Calculated properties

In2STe2 [I41md]; r2SCAN; V/N 41.1 Å³ per atom
In2SrP2 [R-3m]; PBEsol; lowest ω_opt(Γ) (< 0 if imaginary) 61.59 1/cm
Sn3NO4F3 [R3], at 10 gigapascals; PET-OMAD-S (machine-learned potential); lowest ω_opt(Γ) (< 0 if imaginary) 74.64 1/cm
InAlO3 [Pm-3m]; r2SCAN; V/N 9.9 Å³ per atom